The Mo-F complex (substitutional Mo and off-center substitutional F on two Ru sites) in Ru (P6<sub>3</sub>/mmc) (3.20 Å pair in a 96-site cell, parent sites 2.65 Å apart, no host atom common to both first shells, F–Ru coordination number 3) was studied in DFT-r2SCAN, where its minimum F-Ru distance equals 2.15 Å and its displacement of F from the ideal lattice site equals 0.73 Å.